Calculations on TlZnFeCr (space group P4mm, #99) with SCAN (remark: not the ground state; doubtful: it includes the strain energy of another functional's geometry) yield a formation enthalpy of 0.4 eV/atom.
With DFT (PBEsol), we obtain for ordered Na₀.₂₅Li₀.₇₅H (space group Pmmm, #47) a formation enthalpy of -0.3 eV/atom.
With MS2, we obtain for Sc₂GeSnO₇ (space group Cm, #8) (remark: doubtful: it includes the strain energy of another functional's geometry) a formation enthalpy of -2.5 eV/atom.
Calculations on YSc₂N₃ (space group I4/mmm, #139) with DFT (PBE) yield a formation enthalpy of -1.8 eV/atom.
Calculations on ReMoSe₄ (space group P-6m2, #187) with r2SCAN meta-GGA (remark: doubtful: it includes the strain energy of another functional's geometry) yield a formation enthalpy of -0.4 eV/atom.
With PET-OMat-S (machine-learned potential), we obtain for AuPdAl₂ (space group Fm-3m, #225) a formation enthalpy of -0.6 eV/atom.
With DFT (PBE), we obtain for NbFeTe₄ (space group Pm, #6) (remark: doubtful: it includes the strain energy of another functional's geometry) a formation enthalpy of -0.3 eV/atom.
Calculations on zirconium orthosilicate (ZrSiO₄) (space group C2, #5) with r2SCAN meta-GGA (remark: doubtful: it includes the strain energy of another functional's geometry) yield a formation enthalpy of -3.2 eV/atom. In the lab, ZrSiO4 (zircon, I41/amd) shows a formation enthalpy of -2033.4 kJ/mol.
With PBE+D3(BJ), we obtain for ordered Mg₀.₂₅Zn₀.₇₅S (space group Cm, #8) (remark: doubtful: it includes the strain energy of another functional's geometry) a formation enthalpy of -1.0 eV/atom.
With PET-OMat-S (machine-learned potential), we obtain for Sc3GaN4 (space group P21/m) a formation enthalpy of -1.5 eV/atom.
Calculations on SnMo₂TiSe₈ (space group C2/m, #12) with r2SCAN meta-GGA yield a formation enthalpy of -0.6 eV/atom.
With r2SCAN meta-GGA, we obtain for Cu₄RbS₃ (space group P4/mmm, #123) a formation enthalpy of -0.5 eV/atom.
Calculations on Al₂CuCo (space group P4/mmm, #123) with DFT (PBEsol) (remark: doubtful: it includes the strain energy of another functional's geometry) yield a formation enthalpy of -0.4 eV/atom.
With PET-OMat-S (machine-learned potential), we obtain for CdCaB₄H₁₆ (space group Cmm2, #35) a formation enthalpy of -0.2 eV/atom.
With SCAN, we obtain for Zr₃HfSi₄O₄ (space group I4mm, #107) (remark: doubtful: it includes the strain energy of another functional's geometry) a formation enthalpy of -2.0 eV/atom.
Calculations on TiHf₂CN₂ (space group P3m1, #156) with SevenNet-l3i5 (machine-learned potential) yield a formation enthalpy of -1.5 eV/atom.
With revPBE, we obtain for Cs2VPbBr6 (space group Fm-3m) a formation enthalpy of -1.5 eV/atom.
Calculations on ordered Sn₀.₂₅Ge₀.₅₆₂₅Si₀.₁₈₇₅ (space group P3m1, #156) with DFT-LDA (remark: doubtful: it includes the strain energy of another functional's geometry) yield a formation enthalpy of 0.1 eV/atom.
With r2SCAN+D3(BJ), we obtain for Bi₂SnMg (space group R3m, #160) (remark: doubtful: it includes the strain energy of another functional's geometry) a formation enthalpy of 0.0 eV/atom.
Calculations on ordered In₀.₅Ga₀.₅Se (space group P3m1, #156) with PET-OMAD-S+D3(BJ) (machine-learned potential) yield a formation enthalpy of -0.4 eV/atom.
Calculations on Al₂LuScO₆ (space group P-3m1, #164) with AM05 (remark: doubtful: it includes the strain energy of another functional's geometry) yield a formation enthalpy of -3.3 eV/atom.
With DFT (PBE), we obtain for Pb₆C₅Ge (space group P31m, #157) a formation enthalpy of 1.3 eV/atom.
With AM05, we obtain for TaPO (space group P2₁/c, #14) a formation enthalpy of -1.4 eV/atom.
Calculations on ordered Ga₁.₅In₀.₅O₃ (space group Cm, #8) with PBE+D3(BJ) (remark: doubtful: it includes the strain energy of another functional's geometry) yield a formation enthalpy of -1.7 eV/atom.
Calculations on HfZrO4 (space group P-4m2) with DFT (PBE) yield a formation enthalpy of -3.4 eV/atom.
Calculations on Mn₅La₂C₄ (space group Fmmm, #69) with DFT (PBE) yield a formation enthalpy of -0.1 eV/atom.
Calculations on SnRu₂PbO₆ (space group P4/mmm, #123) with DFT (PBE) yield a formation enthalpy of -0.9 eV/atom.
With rev-vdW-DF2, we obtain for In₂Li₂RbCs₃I₁₂ (space group R3m, #160) (remark: doubtful: it includes the strain energy of another functional's geometry) a formation enthalpy of -1.4 eV/atom.
Calculations on pyrite-type SiP2 (space group Pa-3) with DFT-LDA yield a formation enthalpy of -0.2 eV/atom.
Calculations on Sn₄Au₄Eu₃ (space group I-43m, #217) with PBE+U yield a formation enthalpy of -0.5 eV/atom.
Calculations on AlNb₆Sb (space group Pm-3, #200) with PET-OMAD-S (machine-learned potential) yield a formation enthalpy of -0.3 eV/atom.
Calculations on ZnCd3Se2Te2 (space group P3m1) with AM05 yield a formation enthalpy of -0.4 eV/atom.